DFT results

We ran DFT (r2SCAN) on ScNi₂Al₅ (I4/mmm) (remark: metallic, and in good metals electrons carry most of the heat) and found that its bulk over shear modulus is 1.42, its longitudinal sound speed is 7.29 km/s, its transverse sound speed is 4.39 km/s, its mean sound speed is 4.86 km/s, its Debye temperature is 593 K and its minimum lattice thermal conductivity is 1.5 W/(m K).
We ran r²SCAN+U on CaLa₂CoO₆ (P-1) and found that its net moment is 0.00 μB/atom.
We ran r²SCAN+U on Ni(BF₄)F (C2/c) and found that its Neel temperature is 14 K, its mean field temperature is 43 K, its Curie Weiss temperature is -43 K, its magnon bandwidth is 11 meV, its fastest magnon speed is 5.8 km/s and its slowest magnon speed is 0.41 km/s.
When Cs₂LiCrI₆ (P-3m1) is calculated with r²SCAN+U+rVV10, the electrons per atom (filled shells, Cs 5p) is 6.0, the band centre from the valence band top (filled shells, Cs 5p) is -7.63 eV, the electrons per atom (filled shells, Cr 3d) is 4.7, the band centre from the valence band top (filled shells, Cr 3d) is -2.39 eV, the electrons per atom (filled shells, I 5p) is 5.5 and the band centre from the valence band top (filled shells, I 5p) is -1.58 eV.
We ran DFT (r2SCAN) on Y2Ir3Al (R-3m) and found that its colour CIELAB (L*) is 77, its colour CIELAB (a*) is 0.00, its colour CIELAB (b*) is -2 and its colour CIELAB (C*) is 2.
When Mg₄ZnIn₃ (P4/mmm) is calculated with DFT (r2SCAN), the unscreened plasma energy of free electrons is 9.04 eV, the least unscreened plasma energy over polarisations is 8.29 eV, the lowest plasmon is 11.58 eV, the plasmonic quality −ε1/ε2 at 633 nm is 1.0, the sunlight absorbed by an opaque piece is 16 % and the daylight through a 10 nm film is 13 %.
We ran DFT (r2SCAN) on Ag₃Zn₇Ga₂ (P2/m) and found that its electrons per atom (filled shells, Ag 4d) is 9.8, its band centre from the Fermi level (filled shells, Ag 4d) is -5.37 eV, its electrons per atom (filled shells, Zn 3d) is 10, its band centre from the Fermi level (filled shells, Zn 3d) is -7.94 eV, its electrons per atom (filled shells, Ga 4s) is 1.5 and its band centre from the Fermi level (filled shells, Ga 4s) is -6.42 eV.
When NbCoAs2 (Pnma) is calculated with DFT (r2SCAN), the net moment is 0.00 μB/atom.